Computed values

scalar-relativistic r2SCAN predicts that a pair of neutral Ba atoms in vacuum (lowest electronic state found, unrestricted calculation) has a total spin squared ⟨S²⟩ at an interatomic distance of 0.8 Å of 6.04, a total spin squared ⟨S²⟩ at an interatomic distance of 0.9 Å of 2.01, a total spin squared ⟨S²⟩ at an interatomic distance of 1 Å of 2.01, a total spin squared ⟨S²⟩ at an interatomic distance of 1.1 Å of 2.01, a total spin squared ⟨S²⟩ at an interatomic distance of 1.2 Å of 2.00 and a total spin squared ⟨S²⟩ at an interatomic distance of 1.3 Å of 6.01. scalar-relativistic r2SCAN predicts that an isolated system of one neutral neon atom and one neutral selenium atom (lowest electronic state found, unrestricted calculation) has a total spin squared ⟨S²⟩ at an interatomic distance of 0.15 Å of 2.00, a total spin squared ⟨S²⟩ at an interatomic distance of 0.2 Å of 2.00, a total spin squared ⟨S²⟩ at an interatomic distance of 0.25 Å of 0.00, a total spin squared ⟨S²⟩ at an interatomic distance of 0.3 Å of 0.00, a total spin squared ⟨S²⟩ at an interatomic distance of 0.35 Å of 0.00 and a total spin squared ⟨S²⟩ at an interatomic distance of 0.4 Å of 0.00. rev-vdW-DF2 predicts that CCHCHCHCHC adsorbed on Si-terminated TiSi(210) (axes b < c < a) has a minimum bond length from adsorbed-species carbon to surface silicon of 1.88 Å, a minimum bond length from adsorbed-species carbon to surface titanium of 2.01 Å and a longest carbon-carbon bond length in the adsorbate of 1.44 Å. ωB97M-V//ωB97X-D3(BJ) predicts that the gas-phase dissociation Hf(OMe)4(NHMe2)⁺ (in loosely held pieces) → Hf(OMe)3(NHMe2)⁺ + OCH3 (remark: not checked against measurements; DFT may falsely share the charge between the ion's pieces) has a dissociation energy at 0 K of 1.22 eV. r2SCAN+rVV10 predicts that tetrakis(dimethylamido)zirconium adsorbed on a full inhibitor layer of acetic acid (bound by AcOH → C2H3O2* + ½ H2; 6.7 per nm²), less one molecule per cell, on bare Cu(111) (1.48 nm² cell) has a closest approach of the molecule's H to any surface Cu atom of 2.80 Å, a Δz of the precursor's Zr from the undisturbed layer's top heavy atom, positive above it of 2.4 Å and a Q<sub>Bader</sub>(adsorbate) of 0.02 e. DFT (r2SCAN) predicts that a Zn atom (bonded to 4 O and 1 H; to 5 O without the defect; 1.84 Å from the defect) at an O vacancy holding one H (charge +1; as H on metal; the missing O was bonded to 1 In, 1 Ga and 1 Zn; nearest metals Zn at 2.0 Å, Ga at 2.0 Å, In at 2.5 Å, Ga at 2.7 Å and Ga at 3.1 Å) in amorphous InGaZnO<sub>4</sub> (remark: such values missed their lab check; a learned potential made the glass) has a ⁶⁷Zn quadrupole coupling constant (C_Q) of -21.4 MHz and an asymmetry parameter η of the electric field gradient tensor of 0.44. DFT (PBEsol) predicts that the hcp Ru(0001) / 7 atomic planes of N-terminated WC-type TaN(0001) / hcp Ru(0001) junction (listed from the bottom up, matched at 16:13:16 surface cells, strained by up to 1.4%, each crystal's close-packed rows turned from the last one's by 14° then 14°) (remark: the same calculation in r2SCAN missed its lab check; an idealized interface) has a work of adhesion between the TaN and the upper Ru of 3.45 J/m2. hybrid DFT (HSE06) predicts that an adatom of O on free-standing monolayer WSe2 (2H) under 2% biaxial compression (remark: the same atoms are lower as another defect; not checked against measurements) has a binding energy of the free neutral atom to the sheet (positive if bound) of 2.00 eV. HSE06-D3//r2SCAN+rVV10 gives Cr(CO)6 adsorbed on α-quartz SiO2(0001) with 9.7 geminal silanols per nm² (coverage 0.70 per nm², intact) (remark: the same calculation in r2SCAN+rVV10 missed its lab check) a ΔE<sub>ads</sub> (negative means binding) of -0.52 eV. DFT (r2SCAN) predicts that As on O's site in monoclinic HfO2 (P21/c) (on the O site with 3 Hf neighbours at a mean 2.08 Å, net spin 0 μB at charge +3 and 1 μB at charge +2, in a metastable form at charge +3) (remark: it has rearranged away from the named sites; one charge is never the lowest (negative U)) has a ΔQ (+3/+2) of 5.67 amu^½ Å and a ΔR<sub>max</sub> between charge states +3 and +2 of 0.48 Å. RPA+rSE@PBEsol//r2SCAN+rVV10 gives AlMe3 adsorbed on Si(100)-(2×1), with one OH and one H on each dimer, and every OH on the same side of the row (not dissociated, surface concentration 0.85E14 cm-2) (remark: not checked against measurements; counts from the monomer, though the vapour can be largely dimers; at best metastable, as a reacted form is lower in r2SCAN+rVV10) a ΔE<sub>ads</sub> (negative means binding) of -1.28 eV. TASK on r2SCAN geometries gives InP (F-43m) with Ge on 3.7% of the P sites (7.3×10²⁰ cm⁻³) (periodic array of neutral dopants, at the undoped r2SCAN+rVV10 lattice, no spin-orbit coupling) (remark: the same calculation in HSE06 missed its lab check; the mass is rough, as the band is strongly mixed) an optical effective mass of holes m*<sub>opt</sub> of 0.517 mₑ and a ħω_p of 1.39 eV. hybrid DFT (HSE06) predicts that La substituting for Sc in cubic scandium(III) oxide (site 8a, first coordination shell 6 × O, average site–O distance 2.12 Å) (remark: less sure for a partly filled d or f shell; the host's gap may be too narrow) has a (+/0) thermodynamic transition level above the valence band edge of 0.45 eV and a (+/0) thermodynamic transition level below the conduction band edge of 5.26 eV. ωB97X-D3(BJ) predicts that gaseous Ru(NH2)⁻ (triplet, anion of: amidoruthenium) (remark: a ground state's spin is unsure) has a Hirshfeld atomic charge of Ru of -0.62 e, a Hirshfeld fragment charge of the amide (NH2) ligand of -0.38 e, a Hirshfeld spin density on Ru of 1.91 and a spin population of the amido fragment from Hirshfeld analysis of 0.09. DFT (PBEsol) gives Lu- and Ta-codoped o-HfO<sub>2</sub> (Pca2₁), Lu at 3.12% and Ta at 3.12% of the cation sublattice (σ = 0, single SQS configuration, Hf<sub>30</sub>LuTaO<sub>64</sub>) a direction-averaged clamped-strain static permittivity of 22.5, a static relative permittivity ε<sub>r</sub> along the long axis a at constant strain of 20.2, a static relative permittivity ε<sub>r</sub> along the b axis at constant strain of 25.0 and a κ along the polar axis c (static, fixed strain) of 22.4. LC-ωPBE-D3(BJ)/SMD//B3LYP-D4 predicts that HF attack on a Si(OH)<sub>3</sub>-SnH<sub>3</sub> cluster representing SiGeSn with Si–Sn bond rupture in aqueous medium (associative pathway, 3 additional explicit waters, etchant concentration 1 mol/L) (remark: this method missed its lab check; the change with temperature is unreliable) has a lg(k/s⁻¹) per bond from Eyring theory at 80 °C and c(etchant) = 1 mol/L of 3.0.